Calculations on the MnP-type NiSi(010) / 4 atomic planes of hcp Ti(0001) / MnP-type NiSi(010) junction (listed from the bottom up, matched at 1:4:1 surface cells, strained by up to 3.4%, each crystal's close-packed rows turned from the last one's by 13° then 13°) with GGA-PBEsol (remark: the same calculation in r2SCAN missed its lab check; an idealized interface; a layer is distorted or partly rebuilt) yield a work of adhesion (between the Ti and the upper NiSi) of 4.71 J/m². With r2SCAN+rVV10, we obtain for the reaction In-O + H2O → In-OH + H-O of one molecule with one In-O bond in amorphous In2O3 (at one 2.23 Å bond picked as typical, with the attacked In bonded to 6 O, and the leaving O to 4 In at angles of 101°, 103° and 114° to the bond, with the molecule beside it, before it reacts) (remark: a learned potential made the glass; other bonds change too) a distance from the attacked In to the leaving O of 2.18 Å, a distance from the attacked In to the molecule's O of 2.96 Å, a distance from the molecule's O to the transferred H of 1.00 Å and a distance from the leaving O to the transferred H of 1.61 Å. With r2SCAN ΔSCF on r2SCAN+rVV10 geometries, we obtain for a C atom (in C5H5Ru; bonded to H, 2 C and Ru; one of 5 alike) of the adsorbed product of the step RuCp2 → Ru(C5H5)* + C5H5* on bare Rh(111) surface (coverage 1.01 per nm²) (remark: its lab check passed, but had no case like this; the product may have lower forms) a core-level C 1s binding energy (from the Fermi level, calibrated to one measured line) of 284.52 eV. With r2SCAN+rVV10, we obtain for the band of the Si-O stretch of OH bonded to Si (mixed with the motion of the slab's own bonds; bend of OH bonded to Si; the higher in wavenumber of 2 such; one mode per cell) at the reacting site before the step O-MoCl4* + H2O → O-MoCl3(OH)* + HCl (earlier: MoCl5 binds at O-H and loses Cl as HCl) on (101) surface of α-cristobalite SiO2 with 4.9 Q³ silanols/nm² (1.6 nm² cell) (remark: not checked against measurements) an infrared intensity (per cell, field normal to the surface) of 150 km/mol. With HSE, we obtain for In incorporated on the Al sublattice in zinc-blende aluminum arsenide (neutral) a distance from In to As (the 4 nearest As) of 2.60 Å and a stretching force constant between In and As (the 4 nearest As) of 6.2 eV/Å². With ωB97M-V//r2SCAN+rVV10, we obtain for the reaction Mg* + BCl3(g) → [1 B in Mg's place, with 1 Cl adsorbed]* + MgCl2(g) at a top Mg atom (originally bonded to 5 O) on adsorbate-free MgO(100) (1.41 nm² cell) (remark: not checked against measurements) a reaction energy of the conversion of 0.64 eV. With ωB97M-V//ωB97X-D3(BJ), we obtain for gaseous MgMe(OH) (name: hydroxo(methyl)magnesium) (remark: not checked against measurements) a vertical ionization energy of 9.83 eV, an adiabatic ionization energy of 9.04 eV, an adiabatic electron affinity of 0.05 eV and an anion vertical detachment energy of 0.49 eV. Calculations on the gas-phase ligand exchange MoO2I2 + AlH3 → MoH(O)2I + AlH2I with PW6B95-D3(BJ)//ωB97X-D3(BJ) (remark: not checked against measurements) yield a reaction enthalpy at 298 K of -13.5 kJ/mol.